DFT results

a free-standing (001) film of 6 cation layers cut from monoclinic (P21/c) ZrO2, 2×1 cell, bare, doped with 1 Zn for Zr and 1 O vacancy per 54 Å² cell, dopants in the second cation layer by one-shot HSE06 on r2SCAN+rVV10 orbitals and geometries (remark: the same calculation in r2SCAN+rVV10 missed its lab check; the doped film is only metastable with the dopants in the middle) → energy of segregation from the centre of the film (negative if favourable) -0.681 eV per Zn
a free-standing (001) film of 6 cation layers cut from monoclinic (P21/c) Hf0.5Zr0.5O2, Hf and Zr in alternate planes, 2×1 cell, bare, doped with 1 Zn for Hf and 1 O vacancy per 53 Å² cell, dopants in the outermost cation layer at the face with the lower vacuum level before doping by LDA on r2SCAN+rVV10 geometries (remark: the same calculation in r2SCAN+rVV10 missed its lab check) → energy of segregation from the centre of the film (negative if favourable) -2.015 eV per Zn